Computed values

At the r²SCAN with spin–orbit coupling level, SnGe₄Te₄Se (R3m, No. 160) (remark: The undoped crystal's own electrons and holes change the coefficient by 10 μV/K or more up to 10¹⁸ per cm³ at 600 K and up to 10¹⁹ at 900 K, and the second set's often at heavier doping and lower temperature too. Those values hang on the gap, and on giving electrons and holes the same relaxation time. r2SCAN usually makes a gap too narrow. HSE06 gives these bands a gap of 0.61 eV) shows a Seebeck coefficient S (undoped, DOS scattering, 300 K) of -383 μV K⁻¹, a Seebeck coefficient S (undoped, DOS scattering, 600 K) of -146 μV K⁻¹ and a Seebeck coefficient S (undoped, DOS scattering, 900 K) of -44 μV K⁻¹. At the r2SCAN meta-GGA level, CdAg₂SiSe₂S₂ (Fmm2, No. 42) shows a high-frequency dielectric constant of 6.48, an ionic part of the relative permittivity of 3.20, a refraction index of 2.55, a birefringence of 0.091, a normal-incidence reflectivity from ε∞ of 0.190 and a high-frequency polarizability α∞ of 29.5 Å³ per formula unit. According to r2SCAN meta-GGA, LaZrO2N (Pnma) (at 300 K) has a phonon thermal conductivity (κph) of 3.6 W m⁻¹ K⁻¹, an isotopically pure lattice thermal conductivity of 3.6 W m⁻¹ K⁻¹, a κL at 100 nm grain size of 2.7 W m⁻¹ K⁻¹, a lattice contribution to the thermal diffusivity of 1.5 mm²/s, a CV of 2.40 MJ/(m³ K) and a heat-capacity-weighted anharmonic phonon linewidth as a percentage of frequency of 3.6. According to r2SCAN meta-GGA, CdCu₂O₄ (I4₁/a, No. 88) (at 600 K) has a frequency at which the normalised accumulated lattice thermal conductivity for 100 nm crystallites reaches 50% of 72 cm^-1 and a frequency at which the normalised accumulated lattice thermal conductivity for 100 nm crystallites reaches 90% of 240 cm^-1. At the r²SCAN with spin–orbit coupling level, electron transport in AuP (Imma, No. 74) (remark: The undoped crystal's own electrons and holes change the coefficient by 10 μV/K or more up to 10¹⁸ per cm³ at 900 K, and the second set's often at heavier doping and lower temperature too. Those values hang on the gap, and on giving electrons and holes the same relaxation time. r2SCAN usually makes a gap too narrow. HSE06 gives these bands a gap of 1.19 eV) shows a S at carrier concentration 1e+18 cm⁻³ and T = 300 K of -369 μV K⁻¹, a S at carrier concentration 1e+19 cm⁻³ and T = 300 K of -183 μV K⁻¹ and a S at carrier concentration 1e+20 cm⁻³ and T = 300 K of -57 μV K⁻¹. According to r2SCAN meta-GGA, zinc fluorosilicate (R3̄, No. 148) (at 600 K) has a phonon thermal conductivity (κph) of 2.6 W m⁻¹ K⁻¹, an isotopically pure lattice thermal conductivity of 2.6 W m⁻¹ K⁻¹, a κL at 100 nm grain size of 2.3 W m⁻¹ K⁻¹, a lattice contribution to the thermal diffusivity of 0.75 mm²/s, a CV of 3.46 MJ/(m³ K) and a heat-capacity-weighted anharmonic phonon linewidth as a percentage of frequency of 6.0. At the r²SCAN with spin–orbit coupling level, electron transport in InAuLi₂ (F4̄3m, No. 216) (remark: The undoped crystal's own electrons and holes change the coefficient by 10 μV/K or more up to 10²¹ per cm³ at 300 K, up to 10²¹ at 600 K and up to 10²¹ at 900 K, and the second set's often at heavier doping and lower temperature too. Those values hang on the overlap, and on giving electrons and holes the same relaxation time. r2SCAN can close a real gap. HSE06 gives these bands no gap) shows a S at carrier concentration 1e+18 cm⁻³ and T = 900 K of -1 μV K⁻¹, a S at carrier concentration 1e+19 cm⁻³ and T = 900 K of -1 μV K⁻¹, a S at carrier concentration 1e+20 cm⁻³ and T = 900 K of -1 μV K⁻¹ and a S at carrier concentration 1e+21 cm⁻³ and T = 900 K of -1 μV K⁻¹. At the r²SCAN with spin–orbit coupling level, p-type transport in NbCuS₃ (Pnma, No. 62) (remark: The undoped crystal's own electrons and holes change the coefficient by 10 μV/K or more up to 10¹⁹ per cm³ at 600 K and up to 10²⁰ at 900 K, and the second set's often at heavier doping and lower temperature too. Those values hang on the gap, and on giving electrons and holes the same relaxation time. r2SCAN usually makes a gap too narrow. HSE06 gives these bands a gap of 1.01 eV) shows a maximum power factor divided by relaxation time at 300 K of 11 ×10¹⁰ W/(m K² s), a maximum power factor divided by relaxation time at 600 K of 27 ×10¹⁰ W/(m K² s) and a maximum power factor divided by relaxation time at 900 K of 40 ×10¹⁰ W/(m K² s). According to r2SCAN meta-GGA, CaN (C2/m, No. 12) (at 300 K) has a phonon thermal conductivity along the a axis of 4.3 W m⁻¹ K⁻¹, a lattice thermal conductivity along the b axis of 9.3 W m⁻¹ K⁻¹ and a κph ∥ c of 6.5 W m⁻¹ K⁻¹. At the r2SCAN meta-GGA level, Sr₃NaSbO₆ (R3̄c, No. 167) (at 300 K) shows a phonon thermal conductivity (κph) of 4.9 W m⁻¹ K⁻¹, an isotopically pure lattice thermal conductivity of 4.9 W m⁻¹ K⁻¹, a κL at 100 nm grain size of 3.4 W m⁻¹ K⁻¹, a lattice contribution to the thermal diffusivity of 2.1 mm²/s, a CV of 2.36 MJ/(m³ K) and a heat-capacity-weighted anharmonic phonon linewidth as a percentage of frequency of 1.9. According to r2SCAN meta-GGA, Al₂GeSe (I4̄2d, No. 122) (at 600 K) has a median free path of the heat carriers of 97 nm, a median group velocity of heat-carrying phonons of 2.8 km s⁻¹ and a median relaxation time of heat-carrying phonons of 33 ps. According to r2SCAN meta-GGA, AgAl3As2Se2 (P-4m2) has a frequency ω of the strongest infrared-active mode of 351 cm^-1, an integrated molar absorption coefficient of the strongest IR band of 1098 km/mol, a total intensity of the IR-active modes of 2305 km/mol and a highest polar longitudinal optical phonon frequency of 405 cm^-1. According to r2SCAN meta-GGA, orthorhombic tin(II) fluoride (remark: signs depend on the cell's orientation) has a r41 of 1.00 pm/V, a r63 of -0.65 pm/V and a r52 of -0.63 pm/V. At the HSE06 with spin–orbit coupling level, electrons in InSbSe3 (Cmc21) shows a S at carrier concentration 1e+18 cm⁻³ and T = 600 K of -446 μV K⁻¹, a S at carrier concentration 1e+19 cm⁻³ and T = 600 K of -264 μV K⁻¹ and a S at carrier concentration 1e+20 cm⁻³ and T = 600 K of -116 μV K⁻¹. At the r²SCAN+U level, MgMn₂B₂O₆ (R3̄, No. 148) (at 300 K) shows a phonon thermal conductivity (κph) of 4.6 W m⁻¹ K⁻¹, an isotopically pure lattice thermal conductivity of 4.7 W m⁻¹ K⁻¹, a κL at 100 nm grain size of 3.5 W m⁻¹ K⁻¹, a lattice contribution to the thermal diffusivity of 1.6 mm²/s, a CV of 2.79 MJ/(m³ K) and a heat-capacity-weighted anharmonic phonon linewidth as a percentage of frequency of 2.8. At the r2SCAN meta-GGA level, AlCaSr₂O₄F (Fmmm, No. 69) (at 300 K) shows a phonon thermal conductivity along the a axis of 2.3 W m⁻¹ K⁻¹, a lattice thermal conductivity along the b axis of 2.4 W m⁻¹ K⁻¹ and a κph ∥ c of 2.3 W m⁻¹ K⁻¹.